{"compound": "tetragonal Ba2Ag4ZnGa3", "space_group": "P-4m2", "method": "DFT-r2SCAN", "states at the Fermi level per eV per atom of its element (Ba 5d)": 0.94, "states at the Fermi level per eV per atom of its element (Ag 4d)": 0.084, "states at the Fermi level per eV per atom of its element (Zn 3d)": 0.008, "states at the Fermi level per eV per atom of its element (Ga 4s)": 0.065, "states at the Fermi level per eV per atom of its element (Ga 4p)": 1.16}
{"compound": "NaW7O17(PO4)2", "space_group": "P1", "method": "r2SCAN+U", "states at the Fermi level per eV per atom of its element (W 5d)": 0.31, "states at the Fermi level per eV per atom of its element (P 3p)": 0.004, "states at the Fermi level per eV per atom of its element (O 2p)": 0.016}
{"compound": "τ-Sc2Ni21B6", "method": "DFT-r2SCAN", "states at the Fermi level per eV per atom of its element (Sc 3d)": 0.20, "states at the Fermi level per eV per atom of its element (Ni 3d)": 0.57, "states at the Fermi level per eV per atom of its element (B 2p)": 0.18}
{"compound": "rhombohedral Cu3Cr8SnS16", "space_group": "R3m", "method": "DFT-r2SCAN", "states at the Fermi level per eV per atom of its element (Cu 3d)": 0.47, "states at the Fermi level per eV per atom of its element (Cr 3d)": 0.19, "states at the Fermi level per eV per atom of its element (Sn 5s)": 0.034, "states at the Fermi level per eV per atom of its element (Sn 5p)": 0.011, "states at the Fermi level per eV per atom of its element (S 3p)": 0.24}
{"compound": "orthorhombic Sr2Ga3Ge", "space_group": "Pmm2", "method": "DFT-r2SCAN", "states at the Fermi level per eV per atom of its element (Sr 4d)": 0.36, "states at the Fermi level per eV per atom of its element (Ga 4s)": 0.007, "states at the Fermi level per eV per atom of its element (Ga 4p)": 0.20, "states at the Fermi level per eV per atom of its element (Ge 4s)": 0.013, "states at the Fermi level per eV per atom of its element (Ge 4p)": 0.13}
{"compound": "Y2Pd4AuGe3", "space_group": "P-4m2", "method": "DFT-r2SCAN", "states at the Fermi level per eV per atom of its element (Y 4d)": 0.92, "states at the Fermi level per eV per atom of its element (Pd 4d)": 0.36, "states at the Fermi level per eV per atom of its element (Au 5d)": 0.13, "states at the Fermi level per eV per atom of its element (Ge 4s)": 0.038, "states at the Fermi level per eV per atom of its element (Ge 4p)": 0.66}
{"compound": "SrCaIrSi", "space_group": "R3m", "method": "r2SCAN+rVV10", "states at the Fermi level per eV per atom of its element (Sr 4d)": 0.71, "states at the Fermi level per eV per atom of its element (Ca 3d)": 0.45, "states at the Fermi level per eV per atom of its element (Ir 5d)": 0.65, "states at the Fermi level per eV per atom of its element (Si 3p)": 0.80}
{"compound": "Ca2Cu3AgSb4", "space_group": "P-4m2", "method": "DFT-r2SCAN", "states at the Fermi level per eV per atom of its element (Ca 3d)": 0.14, "states at the Fermi level per eV per atom of its element (Cu 3d)": 0.11, "states at the Fermi level per eV per atom of its element (Ag 4d)": 0.074, "states at the Fermi level per eV per atom of its element (Sb 5s)": 0.034, "states at the Fermi level per eV per atom of its element (Sb 5p)": 0.39}